First-principles data

Task: estimate the DFT-r2SCAN result for the (10-1) K<sub>3</sub>Ba(CN<sub>2</sub>)(OCN)<sub>3</sub> surface in P1.
Answer: surface energy 0.28 J/m²